Simulation summary

| Formula | Symmetry | Case | Method | Result |
|---|---|---|---|---|
| La₁₆OsPd₁₅Sb₃₂ | No. 121 | (001) surface plane | r²SCAN+rVV10 | surface energy 1.06 J m-2 |
| Bi₅Ta₃O₁₅ | No. 30 | - | HSE06 | computed lowest direct bandgap 2.81 eV |
| Li₄Ni₃Fe₃W₂O₁₆ | No. 8 | - | r²SCAN+U | ρ 5.76 g/cc; energy above the convex hull of competing phases 63 meV/atom |
| Y₃Cu₃Sb₄ | No. 220 | - | r2SCAN | high-frequency dielectric constant ε_∞ (r2SCAN) 22.53 |